Formula, Space group, Case, Theory, Remark, Result
alpha-Ga2O3, R-3c, P on O's site, DD-RSH-CAM, the host's gap may be too wide; this method missed its lab check, charge-state transition level (3+/5+) referenced to the VBM 3.59 eV; charge-state transition level (3+/5+) under the CBM 2.30 eV
rhombohedral Bi2Te3, R-3m, titanium atom occupying a bismuth lattice site, HSE, "spin-orbit coupling matters here, and is left out; less sure for a partly filled d or f shell; this method missed its lab check", charge-state transition level (0/+) referenced to the VBM 0.19 eV; charge-state transition level (0/+) under the CBM 0.67 eV
monoclinic ZrO2, P21/c, beryllium atom occupying a zirconium lattice site, G₀W₀@r2SCAN + r2SCAN relaxation energies, the host's gap may be too narrow; the carriers probably lie mostly on the host's atoms; not converged with the cell's size; not checked against measurements, charge-state transition level (+/2+) referenced to the VBM 1.29 eV
tetragonal perovskite PbTiO3, -, rhodium atom occupying a titanium lattice site, HSE, less sure for a partly filled d or f shell; a charge may not be stable; a lower state may be missing; the host's gap is unsure, charge-state transition level (3−/2−) referenced to the VBM 2.96 eV; charge-state transition level (3−/2−) under the CBM 0.16 eV
α-Al2O3, -, "lanthanum atom occupying an aluminum lattice site, net spin moment: 2 μB for charge +2, 1 μB for charge +1", DD-r2SCAN, -, charge-state transition level (+/2+) referenced to the VBM 1.38 eV; charge-state transition level (+/2+) under the CBM 8.77 eV
zinc-blende GaP, F-43m, "palladium atom occupying a gallium lattice site, net spin moment: 3 μB for charge 0, 2 μB for charge -1", HSE, the spin is unsure, charge-state transition level (−/0) referenced to the VBM 0.78 eV; charge-state transition level (−/0) under the CBM 1.48 eV
monoclinic ordered In0.125Al0.875N, Cm, "platinum atom occupying an aluminum lattice site, atomically ordered alloy, substitution at the 2a Wyckoff site, 4 neighbouring N atoms, average site–N distance 1.91 Å", r2SCAN with HSE06 band edges, "spin-orbit coupling matters here, and is left out; less sure for a partly filled d or f shell; an unsure finite-size correction; the host's gap may be too narrow", charge-state transition level (3−/2−) referenced to the VBM 4.11 eV; charge-state transition level (3−/2−) under the CBM 0.42 eV
alpha-quartz GeO2, P3121, Rh on Ge's site, G₀W₀@r2SCAN + r2SCAN relaxation energies, less sure for a partly filled d or f shell; the host's gap may be too narrow; not converged with the cell's size; not checked against measurements, charge-state transition level (+/2+) referenced to the VBM 1.34 eV; charge-state transition level (0/+) referenced to the VBM 2.86 eV
In3AlAs4, P-43m, "vanadium (V, which isn't a vacancy) on In's site, an ordered alloy", r2SCAN+rVV10 with HSE06 band edges, "spin-orbit coupling matters here, and is left out; less sure for a partly filled d or f shell; a charge may not be stable; this method missed its lab check", charge-state transition level (0/+) referenced to the VBM 0.05 eV; charge-state transition level (0/+) under the CBM 0.99 eV
zinc-blende Si0.5Ge0.5, -, "copper atom occupying a silicon lattice site, ordered alloy, total magnetic moment 1 μB for q = -2 and 0 μB for q = -3", HSE, -, charge-state transition level (3−/2−) referenced to the VBM 1.04 eV; charge-state transition level (3−/2−) under the CBM 0.06 eV
Ag adatom defect in free-standing monolayer InSe, -, -, HSE, such values missed their lab check, charge-state transition level (0/+) referenced to the VBM 1.75 eV; charge-state transition level (0/+) under the CBM 0.51 eV; (+1/0) charge transition level relative to the vacuum level -4.68 eV; charge-state transition level (−/0) referenced to the VBM 2.39 eV; charge-state transition level (−/0) under the CBM -0.12 eV; (0/-1) charge transition level relative to the vacuum level -4.04 eV
4H-SiC, P63mc, "boron-beryllium pair (B_C–Be_Si), most stable geometry for each charge state", HSE, not checked against measurements, "charge-state transition level (2−/−) referenced to the VBM 2.12 eV; pressure coefficient of ε(-1/-2) − E_V 0 meV/GPa; pressure coefficient of the (-1/-2) transition level relative to the conduction band, as depth below the CBM 3 meV/GPa"
zircon (ZrSiO4), -, "missing zirconium atom, net spin moment: 2 μB for charge +2, 1 μB for charge +1", r²SCAN, the spin is unsure; this method missed its lab check, charge-state transition level (+/2+) referenced to the VBM 0.09 eV; charge-state transition level (+/2+) under the CBM 5.14 eV
cubic ordered Mg0.125Zn0.875Se, F-43m, "platinum atom occupying a magnesium lattice site, chemically ordered alloy", r2SCAN with HSE06 band edges, "spin-orbit coupling matters here, and is left out; less sure for a partly filled d or f shell; the host's gap may be too narrow", charge-state transition level (0/+) referenced to the VBM 0.84 eV; charge-state transition level (0/+) under the CBM 1.65 eV; charge-state transition level (−/0) referenced to the VBM 1.80 eV; charge-state transition level (−/0) under the CBM 0.70 eV
zinc-blende ZnSe, F-43m, C on Zn's site, HSE, a charge may not be stable; the host's gap may be too narrow, charge-state transition level (2−/−) referenced to the VBM 2.23 eV; charge-state transition level (2−/−) under the CBM 0.19 eV
monoclinic HfO2, P21/c, "indium-hydrogen pair (In_Hf–H_i), net spin moment: 0 μB for charge 0, 1 μB for charge -1", HSE, one charge is never the lowest (negative U), charge-state transition level (−/0) referenced to the VBM 5.61 eV; charge-state transition level (−/0) under the CBM 0.11 eV
alpha-quartz SiO2, -, "fluorine-hydrogen pair (F_O–H_i), net spin moment: 1 μB for charge +1, 0 μB for charge 0", HISS, one charge is never the lowest (negative U); this method missed its lab check, charge-state transition level (0/+) referenced to the VBM 1.88 eV; charge-state transition level (0/+) under the CBM 7.09 eV
monoclinic Al7BN8, Cm, "cerium atom occupying a boron lattice site, chemically ordered alloy", DD-RSH-CAM, not converged with the cell's size; less sure for a partly filled d or f shell; the carriers may be the host's own; a charge may not be stable; not checked against measurements, charge-state transition level (2−/0) referenced to the VBM 5.33 eV; charge-state transition level (2−/0) under the CBM 0.57 eV
diamond cubic Si, Fd-3m, "As on Si's site next to interstitial Cl, net spin 1 μB at charge +1 and 0 μB at charge 0, in a metastable form at charge 0", HISS, one charge is never the lowest (negative U); this method missed its lab check, charge-state transition level (0/+) referenced to the VBM 1.08 eV; charge-state transition level (0/+) under the CBM 0.34 eV
"single Ge interstitial in amorphous SiOₓ, x = 1.5", -, "lowest-energy site per supercell, averaged over supercells", r2SCAN+rVV10 on r2SCAN geometries, not checked against measurements; the glass is a bond-switching model; charge or spin leaves the guest in some cells, charge-state transition level (0/+) referenced to the VBM 0.39 eV
F on As's site in free-standing monolayer arsenene (buckled honeycomb), -, -, HSE, depends on the cell's size; the same atoms are lower as another defect; such values missed their lab check, charge-state transition level (0/+) referenced to the VBM -0.17 eV; charge-state transition level (0/+) under the CBM 2.44 eV; (+1/0) charge transition level relative to the vacuum level -6.02 eV
monoclinic ordered Ga0.125Al0.875N, Cm, "interstitial argon, chemically ordered alloy", r2SCAN with HSE06 band edges, the carriers may be the host's own; a lower state may be missing; the host's gap may be too narrow, charge-state transition level (0/+) referenced to the VBM 1.43 eV; charge-state transition level (0/+) under the CBM 3.80 eV
monoclinic InGaZnO4, P2/m, "fluorine-fluorine pair (F_O–F_i), cation-ordered cell, O site with 2 Ga + 2 Zn neighbours and average bond length 1.99 Å, M = 1 μB at charge +1, M = 0 μB at charge 0", r²SCAN, one charge would lose its carrier to a band; this method missed its lab check, charge-state transition level (0/+) referenced to the VBM -0.13 eV; charge-state transition level (0/+) under the CBM 1.93 eV
HfZrO4, P21, "Ce on Hf's site, an ordered alloy", DD-RSH-CAM, less sure for a partly filled d or f shell; not checked against measurements, charge-state transition level (−/0) referenced to the VBM 4.21 eV; charge-state transition level (−/0) under the CBM 2.51 eV